[DFT-r2SCAN] PtMn3 (space group P6_3/mmc): density ρ = 10.27 g/cc, energy relative to the most stable decomposition products = 24 meV/atom, cohesive energy (E_coh) = 4.30 eV per atom, N(EF) = 0.48 per eV per atom
[DFT-r2SCAN] BaMoAs2O8 (space group C2/m): density ρ = 4.68 g/cc, energy relative to the most stable decomposition products = 89 meV/atom, cohesive energy (E_coh) = 4.94 eV per atom
[DFT-r2SCAN] Bi6MoO12 (space group R-3): density ρ = 8.75 g/cc, energy relative to the most stable decomposition products = 31 meV/atom, cohesive energy (E_coh) = 4.29 eV per atom
[r2SCAN+rVV10] Ge4(CO3)Br6·H2O (space group P2_1/m): density ρ = 4.19 g/cc, energy relative to the most stable decomposition products = 165 meV/atom, cohesive energy (E_coh) = 3.72 eV per atom